| Compound | Space group | Method | Result |
|---|---|---|---|
| tetragonal FrIBr | No. 139 | r2SCAN meta-GGA | volumetric mass density 4.54 g/cc; decomposition energy (negative if stable) 8 meV per atom |
| WFeB | P-62m | r2SCAN meta-GGA | volumetric mass density 13.31 g/cc; decomposition energy (negative if stable) 29 meV per atom; atomization energy per atom 6.56 eV atom⁻¹; electronic density of states at the Fermi level N(E$_F$) 0.36 per eV per atom |
| RbGeI3 | P212121 | r2SCAN+rVV10 | volumetric mass density 4.69 g/cc; decomposition energy (negative if stable) -16 meV per atom; atomization energy per atom 2.74 eV atom⁻¹ |
| tetragonal francium palladium bromide Fr$_2$PdBr$_4$ | No. 136 | r2SCAN+rVV10 | volumetric mass density 4.93 g/cc; decomposition energy (negative if stable) 26 meV per atom |
| triclinic CsNaAs$_2$O$_6$ | No. 1 | r2SCAN meta-GGA | volumetric mass density 3.55 g/cc; decomposition energy (negative if stable) 35 meV per atom; atomization energy per atom 4.07 eV atom⁻¹ |
| Mn5Co2PtAs2 | P42/mmc | r2SCAN meta-GGA | volumetric mass density 8.61 g/cc; atomization energy per atom 4.09 eV atom⁻¹; electronic density of states at the Fermi level N(E$_F$) 0.22 per eV per atom |
| trigonal Hf$_2$CS$_2$ | No. 164 | r2SCAN+rVV10 | volumetric mass density 8.03 g/cc; decomposition energy (negative if stable) 114 meV per atom; atomization energy per atom 6.87 eV atom⁻¹; electronic density of states at the Fermi level N(E$_F$) 0.17 per eV per atom |
| orthorhombic cerium aluminum silicide Ce$_2$AlSi$_3$ | No. 44 | DFT (PBE) | volumetric mass density 5.25 g/cc; decomposition energy (negative if stable) -1 meV per atom; atomization energy per atom 4.93 eV atom⁻¹; electronic density of states at the Fermi level N(E$_F$) 1.81 per eV per atom |